Computed values

With DFT-PBEsol, we obtain for a (11-20) slab of L11 CuNi (6.2 Å thick film) a net magnetization of 0.18 μB/atom.

Calculations on the (110) surface of Ti2GaAl (space group Pmmm) (9.2 Å film) with DFT-PBE yield a workfunction of 4.06 eV.

Calculations on Mn substituting for W in TiW2CN2 (space group P-6m2) (1 in 8) with r²SCAN+rVV10 (remark: doubtful) yield a substitutional energy of 1.73 eV.

With hybrid DFT (HSE06), we obtain for Yb4SO3 (space group Pm-3m, No. 221) (remark: 4f levels left out) a theoretical band gap E_g of 3.95 eV.

With DFT-PBE, we obtain for Ti (space group Fm-3m) a DOS within ~0.2 eV of E_F of 1.640 states/eV per atom and a Fermi-surface average of v_F of 3.557 10⁵ m/s.

With MACE-MPA-0 (machine-learned potential), we obtain for SnSi7C8 (space group Pm, No. 6) a ΔH_f of -0.09 eV/atom.

Calculations on an isolated sheet of In2SeS (space group R3m, No. 160) (layer count 2) with HSE06@PBE (remark: doubtful) yield a conduction band minimum below the vacuum level of 4.63 eV.

With DFT-PBEsol, we obtain for a neutral Ga vacancy (site 6 of 6) in Ga2PAs (space group Pm) (24-atom cell, from the pure elements) (remark: doubtful) an E_f of 3.74 eV.

With DFT (r2SCAN), we obtain for V substituting for Nb in NbWSe3Te (space group P3m1) (1 in 4) (remark: doubtful: it includes the strain energy of another functional's geometry) a substitutional energy of 0.05 eV.

Calculations on the (001) surface of rock-salt ScN (space group Fm-3m) (9.0 Å film) with DFT-PBE yield an ionization energy of 3.20 eV.

With DFT-PBE, we obtain for a (110) slab of ZrNbCN (space group P4/mmm, No. 123) (4.5 Å thick film) a workfunction of 2.72 eV.

Calculations on InGaAsSb (space group Pmm2) with DFT-PBE yield a volumetric mass density of 5.309 g cm⁻³, a mean NN distance of 2.625 Å, an In–neighbour distance averaged over the 4 closest atoms of 2.754 Å and a Ga–neighbour distance averaged over the 4 closest atoms of 2.623 Å.

With rVV10, we obtain for Cr substituting for Sn in TiSnSe4 (space group P3m1) (1 in 4) a substitutional energy of -0.41 eV.

With revPBE, we obtain for a film, in (110) orientation, of CuAl2 (t ≈ 12 Å, outermost Al atoms replaced with In) a workfunction of 4.12 eV.

Calculations on a (100) slab of ZrO2 (zirconium oxide) (space group Pca21, No. 29) (5.3 Å thick film) with DFT (r2SCAN) yield an ionization energy of 7.65 eV.

With MACE-MPA-0+D3(BJ) (machine-learned potential), we obtain for Ga3ScO6 (space group R-3, No. 148) a Voigt–Reuss–Hill shear modulus of 80.52 GPa, an isotropic Young's modulus in the Voigt–Reuss–Hill (VRH) scheme of 206.8 GPa, a single-crystal elastic constant C11 of 331.1 GPa, a single-crystal elastic constant C12 of 134.1 GPa, a single-crystal elastic constant C13 of 77.36 GPa and a single-crystal elastic constant C33 of 236.3 GPa.

Calculations on Sn-site Bi (Bi(Sn)) in SnGeSe4 (space group P-3m1, No. 164) (1 out of 4) with PBE+D3(BJ) yield a lattice parameter a of 3.765 Å and a ⟨d_NN⟩ (dopant site, 6-fold coordination) of 2.821 Å.

With DFT-PBEsol, we obtain for hexagonal LaH3O3 a mean high-frequency relative permittivity of 3.503, an isotropically averaged refractive index n(λ → ∞) of 1.872 and an extraordinary minus ordinary refractive index of 0.075. Experimentally, it has a refractive index of 1.76 (at 589 nm).

With DFT-PBE, we obtain for Al5Ni2 (space group R-3m, No. 166) (remark: without LO-TO splitting) a highest phonon wavenumber at q = 0 (without LO–TO splitting) of 355 cm-1.

Calculations on MoSeTe (space group Cm) with DFT (LDA) yield an effective mass of electrons of 0.57 m0.

With LDA (VWN), we obtain for Cr4CdMgSe8 (space group F-43m, No. 216) a highest spin magnetic moment among all atomic sites of 2.829 μB.

Calculations on a (010) slab of Nb2TiN3 (space group Cmcm, No. 63) (15.3 Å thick film) with r²SCAN+SOC (remark: doubtful: it includes the strain energy of another functional's geometry) yield an E_surf of 2.22 J m⁻².

With PBE+D3(BJ), we obtain for Mo2WNbS8 (space group Cm, No. 8) a lattice parameter a of 11.88 Å, a lattice constant b of 3.198 Å, a length of lattice vector c of 11.09 Å, a volumetric mass density of 5.785 g cm⁻³, a mean NN distance of 2.406 Å and a β (conventional cell) of 98.86 deg.

With DFT-PBEsol, we obtain for neutral interstitial Na (Na(i)) in BiBaNa (space group P31m, No. 157) (27 atoms per supercell) a largest host-atom relaxation distance of 0.515 Å.

With DFT-PBE, we obtain for Co3NiSi8 (space group Cmmm) a DOS within ~0.4 eV of E_F of 0.268 states/eV per atom.

With PBE+D3, we obtain for a (11-20) slab of LiAg2Cl2Br (space group P3m1, No. 156) (3.8 Å thick film) a conduction band minimum below the vacuum level of 3.60 eV.

Calculations on the (100) surface of LuZrAu4 (space group C2/m) (8.9 Å film) with DFT (r2SCAN) yield a workfunction of 4.89 eV.

With r²SCAN+D3(BJ), we obtain for Pt3TiSSe7 (space group Pm, No. 6) a DOS within ~0.4 eV of E_F of 0.164 states/eV per atom.

With DFT (r2SCAN), we obtain for Na2BiNbO6 (space group Fm-3m) (remark: doubtful) a m_h* (harmonic average over directions) of 1.534 m0.

Calculations on Te-site P (P(Te)) (next to 2 Mn and 2 Zn) in Zn2NiMnTe4 (space group Pmm2, No. 25) (doped with 25% phosphorus and biaxially strained by +2% in the (001) plane (tetragonal {001})) with DFT-PBE (remark: doubtful: the moment doesn't fit the electron count, so bands are partly filled on this k-mesh) yield a total spin magnetic moment of the cell of 3.235 μB and a highest spin magnetic moment among all atomic sites of 3.625 μB.

With DFT (r2SCAN), we obtain for vanadium-site Nb (Nb(V)) in MoV4Ta (space group F-43m, No. 216) (1 out of 16) (remark: doubtful: the average over energy may be far from the value at the Fermi level itself, and can even change the other way) a DOS within ~0.4 eV of E_F of 0.587 states/eV per atom.

Calculations on a (11-20) slab of LuF3 (lutetium(III) fluoride) (space group P-3m1, No. 164) (3.9 Å thick film) with WC yield a conduction band minimum below the vacuum level of 1.92 eV.